With r2SCAN+rVV10, we obtain for a single Ru atom adsorbed on the Pt(111) surface at 1/4 ML N coverage (remark: the added element's arrangement is assumed) a shortest distance to an N atom at the transition state of the lowest-barrier hop of 1.82 angstrom, a height above the topmost atom of the clean surface at the saddle point of the lowest-barrier hop of 0.73 angstrom, a Bader charge in the transition state (TS) of the easiest hop of 0.78 e and a magnitude of the Hirshfeld atomic spin population N↑ − N↓ of the adatom at the easiest hop's saddle point of 0.76 μB.
With r2SCAN+rVV10, we obtain for the etch step (*N)2SiF2 + HF(g) + H2O(g) → (*N)SiF3 + *NH + H2O(g) (HF breaking the Si-N back bond, with H2O as the proton's relay; once the site has reacted with 1 HF; the site also has a dative bond to *NH2) on β-Si3N4(0001) surface with 6.0 OH groups and 6.0 NH groups per nm² (supercell cross-section 1.50 nm²) (remark: not checked against measurements; a better way to the gas may need less; the surface is metastable, as it has a lower form) an E_des of the gaseous product of 0.51 eV.
Calculations on Si–Si bond oxidation in SiH2F-SiH3 (Si cluster model) by aqueous ClO⁻ (3 extra explicit H2O, [etchant] = 1 M, multistep oxidation pathway) with PBE0-D3(BJ)/SMD//B3LYP-D4 (remark: this method missed its lab check; the change with temperature is unreliable; rough, as its top isn't a saddle; only the oxidant's O transfer was searched, and its Cl transfer may be much faster) yield a lg(k/s⁻¹) per bond from Eyring theory at 80 °C and c(etchant) = 1 mol/L of 5.2.
Calculations on the reaction O-GaMe2* + glycol → O-GaMe(OCH2CH2OH)* + CH4 (co-reactant's ligand exchange; following O-H* + GaMe3 → O-GaMe2* + CH4; the grafted Ga is bonded to one O and one OH of the surface) on α-cristobalite SiO2(101) with a single-silanol surface concentration of 4.9 × 10¹⁴ cm⁻² (slab area 1.63 nm² per cell) with r2SCAN+rVV10 (remark: this method missed its lab check on barriers) yield a transition-state energy above the adsorbed reactants of 1.26 eV, a transition state energy E_TS referenced to the non-interacting reactants of -0.02 eV and a backward activation energy from the adsorbed product complex of 1.06 eV.
Calculations on gaseous WEt5 (name: pentaethyltungsten) with ωB97M-V//ωB97X-D3(BJ) (remark: not checked against measurements) yield an IE_ad of 6.09 eV.
Calculations on gaseous SiMe3(NEtMe) (name: (ethylmethylamino)trimethylsilane) with G0W0@ωB97X-D3(BJ)//ωB97X-D3(BJ) yield a binding energy of occupied level 13, counted from the highest, with levels of like energy grouped of 19.6 eV.
Calculations on an O atom (bonded to 3 In and 1 Zn; 2.86 Å from the defect) at an O vacancy with one H 2.5 Å away (charge -1; as H on metal; the missing O was bonded to 2 In and 1 Ga; the metals nearest to the vacant site are In at 1.4 Å, Ga at 1.6 Å, In at 2.2 Å, In at 3.2 Å and In at 3.5 Å) in amorphous oxide with a metal composition of In:Ga:Zn = 10:1:1 with r2SCAN (remark: such values missed their lab check; a learned potential made the glass; metals trap two of the electrons, and in HSE06 such forms are almost never as stable as charge +1) yield a ¹⁷O quadrupole coupling constant (C_Q) of -1.74 MHz and an electric field gradient asymmetry parameter of 0.31.
Calculations on the reaction Ga-O + HF → Ga-F + H-O of one molecule with one Ga-O bond in amorphous-phase Ga2O3 (at the saddle point for one 1.84 Å bond chosen for a low-lying saddle, Ga under attack bound to 4 O, departing O bound to 3 Ga at 94° and 118° from the bond) with r2SCAN+rVV10 (remark: a learned potential made the glass; the attacked bond doesn't fully break) yield a Bader charge on Ga at the site of attack of 1.96 e, a leaving O Bader charge of -1.29 e, a net Bader charge on the reacting molecule's F of -0.78 e and a net Bader charge on the transferring H of 0.69 e.
With r2SCAN, we obtain for a freestanding 2.94-nm-thick (110)-oriented thin film of tetragonal MoSi2 (space group No. 139) (13 layers of atoms, upper face decorated with ordered hydrogen adatoms at an areal density of 5.6 nm⁻²) (remark: not checked against measurements) a hydrogen adsorption energy ΔE_ads per adatom (referenced to ½ H2, negative if favorable, without zero-point correction) of -0.25 eV.
Calculations on a Cl atom (bonded to Si; one of 2 alike) of intact adsorbed SiCl4 on pristine monoclinic HfO2(001) (θ = 0.95 nm⁻²) with r2SCAN+rVV10 (remark: the surface is metastable, as it has a lower form; at best metastable, as a reacted form is lower) yield an internuclear distance of the chlorine-silicon bond of 2.15 angstrom and a vertical position with respect to the top non-H surface atom prior to adsorption of 2.8 angstrom.
Calculations on the Si-O bond-cleavage reaction of Si(C(CH3)3)(OH)2-OSiH3 with H3PO4 in aqueous medium (cluster model of low-k film or silane monolayer) (with 3 extra explicit water molecules and 1 M etchant, via an associative route) with ωB97M-V/SMD//B3LYP-D4 (remark: this method missed its lab check) yield an electronic energy of adduct INT3 minus the sum of the electronic energies of the isolated reactants of 11.3 kJ mol⁻¹, an E_elec rel. to isolated reactants (TS4, Si-O breaking) of 11.5 kJ mol⁻¹ and an electronic energy ΔE of the product complex referenced to the free reactants of -40.3 kJ mol⁻¹.
Calculations on an extra Pt atom in amorphous Al2O3 (charge +1, mean over cells' lowest sites) with r2SCAN (remark: this method missed its lab check; a learned potential made the glass) yield a shortest Pt–X distance (X = any atom) of 2.04 angstrom.
Calculations on CH2N(ads) → HCN(ads) + H(ads) on Ti5Si3(0001) with mixed Si/Ti termination with RPBE//rev-vdW-DF2 (remark: the program warned about an electronic state) yield an activation energy (E_a) relative to the adsorbed reactant state of 0.59 eV.
With RPBE//rev-vdW-DF2, we obtain for adsorbed O atom on F-precovered Ru(0001), F precoverage 11.8 × 10¹⁴ cm⁻² (cell cross-section 1.02 nm^2) (remark: the same calculation in rev-vdW-DF2 missed its lab check on clean surfaces) a ΔE_form (ref. H2O(g) and H2(g)) of 1.11 eV and a change in adsorption energy relative to the clean surface (positive = weaker binding) of 1.29 eV.
Calculations on the protolytic elimination of HF from Zr(OH)F3 + H2O to form Zr(OH)2F2 in the gas phase with r2SCAN-D4//ωB97X-D3(BJ) (remark: the same calculation in ωB97M-V missed its lab check on transition metals' reaction enthalpies) yield a Δ_rH(298 K) of 50.9 kJ mol⁻¹.
Calculations on a Ge dangling bond back-bonded to three Ge atoms near the GeO2/Ge(001) interface (1.5 Å into the Ge from interface 2, total charge 0, reaction: Ge• + HCl → Ge-Cl + H) with RPBE (remark: one path at one site in one model; the released atom ends up bonded, not free; an end point may not be fully relaxed; not checked against measurements) yield an energy of the final state with respect to the neutral dangling bond plus free HCl of 1.96 eV.
Calculations on an extra B atom in amorphous TaN (in one cell, at the highest saddle of the easiest endless path, with nearby atoms N 1.39, Ta 2.13, Ta 2.33, Ta 2.36 Å away, without zero-point energy) with r2SCAN (remark: not checked against measurements; the glass itself settled at a site, which makes this unsure; a most stable site has a host atom moved to another place, and a lower one may have been missed; for H in metallic glasses such barriers are mostly above the measured ones; a learned potential made the glass) yield a diffusion activation energy of 3.54 eV.
With PBEsol on HSE06 geometries, we obtain for C on O's site next to Zn on Al's site in α-Al2O3 (space group R-3c) (charge 0, spin 1/2, about C1 symmetry, nucleus: O with 4 Al at 1.83 to 1.98 Å, 2.5 Å from the atom with the most spin) (remark: this charge is never the stable one) a ¹⁷O Fermi contact term of -18.3 MHz, an axial component of the ¹⁷O hyperfine tensor, (A∥ − A_iso)/2 of -10.0 MHz, a ¹⁷O quadrupolar coupling constant C_Q of 2.35 MHz and a Voronoi spin population of the atom of 0.061 electrons.
With LAK with a full core hole on r2SCAN geometries, we obtain for an O atom (neighbours Ga at 2.03 Å (which has 5 O), Zn at 2.03 Å (4 O), Zn at 2.07 Å (4 O), Zn at 2.12 Å (4 O)) in amorphous oxide of Ga and Zn in the atomic ratio 1:5 (pristine structure from quench run 6, 1 eV line broadening, absolute energy scale set by the measured peak of ZnO) (remark: not checked against measurements; a learned potential made the glass) an O K-edge peak absorption cross section (single peak) of 1.26 Mb.
Calculations on an O atom (bonded to 4 Zn; 3.02 Å from the defect) at an O vacancy with one H 3.9 Å away (charge -1; as H on metal; the missing O was bonded to 4 Zn; the metals nearest to the vacant site are Zn at 1.6 Å, Zn at 1.8 Å, Zn at 1.9 Å, Zn at 2.1 Å and Zn at 2.9 Å) in amorphous oxide of Ga and Zn in the atomic ratio 1:2 with r2SCAN (remark: not checked against measurements; a learned potential made the glass; it may ionize in a larger cell; metals trap two of the electrons, and in HSE06 such forms are almost never as stable as charge +1; without the cell's charged background, about 0.2 eV higher per unit of positive charge; with the core hole its sign may differ) yield an O 1s binding energy shift in the initial-state approximation, relative to the O mean in the pristine film of -0.44 eV and an O 1s BE shift (initial state only, same atom, defective minus pristine) of -0.11 eV.
Calculations on an H atom (of a hydroxyl; nearest O at 0.977 and 2.13 Å; its O has Ga at 2.06 Å (which has 5 O), In at 2.24 Å (4 O), In at 2.30 Å (5 O)) at interstitial H (charge -1; as a hydroxyl; nearest metals Ga at 2.6 Å, In at 2.7 Å, In at 2.9 Å, In at 2.9 Å and Ga at 2.9 Å) in amorphous oxide of In and Ga in the atomic ratio 1:1 with LAK on r2SCAN geometries (remark: such values missed their lab check, which had only other elements; a learned potential made the glass; metals trap two of the electrons, and in HSE06 such forms are almost never as stable as charge +1) yield a ²H quadrupole coupling constant C_Q of 0.261 MHz and an electric field gradient asymmetry parameter of 0.03.
Calculations on silicon-site cobalt (Co_Si) in 3C-SiC (space group No. 216) (3C polytype, charge -1, spin 2, about D2d symmetry, nucleus: C with 4 Si at 1.88 to 1.89 Å, 3.61 Å from the atom with the most spin, mean of 8 alike) with r2SCAN on HSE06 geometries (remark: in a test radical the isotropic part was over 25% off the all-electron value) yield a carbon-13 contact hyperfine coupling of -0.23 MHz and an anisotropic ¹³C HFC A_aniso (A∥ = A_iso + 2A_aniso) of 0.27 MHz.
With r2SCAN, we obtain for the V_Rh–I complex in orthorhombic RhSi (space group No. 62) (I with 5 Rh and 5 Si neighbors, one Si leaving its site to form the antisite Si_Rh) (remark: rough, from a coarse k-mesh) a relaxation volume of 15.5 Å^3.
Calculations on the removal of one surface atom as Si(g) on N adsorbed on clean Si(100)-p(2×2) with tilted dimers, 1.7 atoms/nm² (1.18 nm^2 surface supercell) with RPBE//r2SCAN+rVV10 (remark: not checked against measurements; a rebuilt layer, which a real surface needn't reach; an upper bound) yield a minimum removal energy over the sites sampled, any ligands coming from the surface of 4.64 eV.
Calculations on Pb on Mg's site in rutile MgF2 (space group P42/mnm) with HSE06 (remark: a charge may not be stable) yield a q_min (lowest stable charge state) of -2 e.
With r2SCAN with semicore states, we obtain for the 54 Zn atoms in amorphous oxide of In and Zn in the atomic ratio 1:3 (no defects, quench #6) (remark: such values missed their lab check; a learned potential made the glass) a mean abs(C_Q) of Zn-67 over all sites of 22.1 MHz, an average magnitude of C_Q(⁶⁷Zn) for the 49 Zn atoms bonded to 4 O of 20.7 MHz and an average magnitude of C_Q(⁶⁷Zn) for the 3 Zn atoms bonded to 5 O of 22.6 MHz.
With HSE06, we obtain for N-decorated O vacancy near the interface of amorphous SiO2 on amorphous InGaZnO4 (2.2 Å deep in a-InGaZnO4, measured from interface 2) (remark: one site in one model; the defect moves or rebonds away from this site; this method missed its lab check) an a_iso (14N, atom with the most spin, q = +3) of 21.8 MHz.
With r2SCAN+rVV10, we obtain for the etch step (*Ge)2(*GeH)Ge(OH) + H2O(g) → (*Ge)(*GeH)Ge(OH)2 + *GeH (H2O breaking the Ge-Ge back bond) on Ge(100)-(2×1) surface with one OH and one H per dimer (all OH on the same side of the dimer row) (at the Ge that loses its 2.45 Å bond, starting from O at 1.80 Å and Ge at 2.44, 2.45, 2.52 Å, 1.28 nm² surface cell) (remark: not checked against measurements) a binding energy of the reactant to the surface (negative if bound) of -0.72 eV and an E_rxn (product minus isolated reactants) of 0.14 eV.
With r2SCAN + T-matrix and Boltzmann transport, we obtain for P on O's site in rutile SnO2 (space group P42/mnm) (charge +3, P relaxed off the site, like an interstitial beside a vacancy, no free-carrier scattering, averaged over directions) (remark: this method missed its lab check on dopants that give free carriers; the defect's scattering is probably a little low) a lattice contribution to the thermal conductivity at 300 K with 1 × 10¹⁷ defects per cm³ of 47.0 W/m·K, a lattice thermal conductivity κ_L (300 K, 1e18 defects/cm³) of 46.1 W/m·K, a phononic thermal conductivity at 300 K with 1 × 10¹⁹ defects per cubic centimetre of 39.2 W/m·K, a 300 K lattice thermal conductivity at a defect density of 1E20 cm-3 of 20.5 W/m·K and a κ_ph (T = 300 K, n_def = 1 × 10²¹ cm⁻³) of 7.03 W/m·K.
Calculations on a 3-atom Mg cluster on bare NiAl(110) (lowest form found, unreacted with the surface) with RPBE (remark: the same calculation in r2SCAN+rVV10 missed its lab check) yield an energy gain per atom on clustering of isolated adatoms (positive if clustering is favourable) of 0.05 eV, a ΔE for detaching one adatom to infinite separation on the surface of 0.12 eV, an energy per metal atom referenced to the bulk phase of the metal of -0.07 eV and a binding energy per atom relative to free atoms (positive = bound) of 1.40 eV.
With HSE06, we obtain for C on Si's site near the interface of nitrided SiO2 on the polar faces of 4H-SiC (1.1 Å into the 4H-SiC from interface 2, the C face, (000-1), of 4H-SiC against nitrided SiO2, at a site bonded to 2 C + 2 N) (remark: one site in one model; this method missed its lab check) an isotropic C-13 hyperfine coupling of the atom with the most spin at charge state -1 of 104.0 MHz.
With r2SCAN, we obtain for Be diffusion along the coincidence interface of Rh(111) with Ti-terminated TiN(111) (matched at 16:13 surface cells, rotated by 13.9°, TiN strained by -0.4% and -0.4%) (remark: this method missed its lab check; an idealized interface) an activation energy for diffusion along [-101] (including any defect formation energy) of 2.66 eV and an activation energy for diffusion along [1-21] (including any defect formation energy) of 2.66 eV.